Calculated properties

## CoMn3 (space group Cmcm)
r2SCAN results
nearest-neighbour Mn–Mn distance: 2.50 Å
minimum Mn–Co interatomic distance: 2.52 Å

## BiAg2SrSb (space group P4/nmm)
r2SCAN+rVV10 results
minimum Ag–Sb interatomic distance: 2.66 Å
minimum Ag–Bi interatomic distance: 2.96 Å
minimum Sr–Sb interatomic distance: 3.52 Å

## Ba3Au2Zn2 (space group Immm)
r2SCAN results
nearest-neighbour Zn–Zn distance: 2.63 Å
minimum Au–Zn interatomic distance: 2.71 Å
minimum Ba–Zn interatomic distance: 3.39 Å

## Y4C2F (space group Imma)
r2SCAN results
minimum Y–C interatomic distance: 2.46 Å
minimum Y–F interatomic distance: 2.60 Å

## KSi (potassium silicide) (space group P-43n)
r2SCAN results
nearest-neighbour Si–Si distance: 2.41 Å
minimum K–Si interatomic distance: 3.32 Å

## ZnCu2MgSr2 (space group Ibam)
r2SCAN results
minimum Cu–Zn interatomic distance: 2.57 Å
minimum Mg–Cu interatomic distance: 2.69 Å
minimum Sr–Cu interatomic distance: 3.12 Å

## Al9Mn2Sr (space group P6/mmm)
r2SCAN results
minimum Mn–Al interatomic distance: 2.34 Å
minimum Sr–Al interatomic distance: 3.57 Å

## FeGa2TeO8 (space group Cmmm)
r2SCAN+U results
minimum Fe–O interatomic distance: 1.88 Å
minimum Te–O interatomic distance: 1.91 Å
minimum Ga–O interatomic distance: 1.94 Å

## CuDy3SiSe7 (space group P63)
r2SCAN results
minimum Si–Se interatomic distance: 2.25 Å
minimum Cu–Se interatomic distance: 2.34 Å
minimum Dy–Se interatomic distance: 2.86 Å

## RuFe2Si (space group Pmmm)
r2SCAN results
nearest-neighbour Fe–Fe distance: 2.46 Å
minimum Ru–Si interatomic distance: 2.46 Å

## PdPBr3 (space group C2/m)
r2SCAN+rVV10 results
minimum P–Br interatomic distance: 2.20 Å
minimum Pd–P interatomic distance: 2.23 Å
minimum Pd–Br interatomic distance: 2.55 Å

## TiPdPtCu (space group I-4m2)
r2SCAN results
minimum Pd–Cu interatomic distance: 2.69 Å
minimum Ti–Pd interatomic distance: 2.69 Å
minimum Ti–Pt interatomic distance: 2.69 Å

## SnBa3O (space group Imma)
r2SCAN+rVV10 results
minimum Ba–O interatomic distance: 2.72 Å
minimum Ba–Sn interatomic distance: 3.69 Å

## Sn3GaIr2Ca2 (space group Cm)
r2SCAN results
minimum Ir–Ga interatomic distance: 2.61 Å
minimum Ir–Sn interatomic distance: 2.68 Å
minimum Ca–Ir interatomic distance: 2.96 Å

## CoCrHf (space group Imma)
r2SCAN results
nearest-neighbour Cr–Cr distance: 2.37 Å
minimum Cr–Co interatomic distance: 2.50 Å
minimum Hf–Co interatomic distance: 2.83 Å

## SeS2 (selenium disulfide) (space group P1)
r2SCAN+rVV10 results
nearest-neighbour S–S distance: 2.05 Å
minimum Se–S interatomic distance: 2.22 Å